Zn in the Σ = 5 (310) symmetric tilt boundary of fcc Rh, tilt axis [001], with 1.09 solute atoms per square nanometre | DFT (r2SCAN) (remark: this method missed its lab check) | segregation energy from its most stable site in bulk Rh (negative if bound) (most stable site): -0.15 eV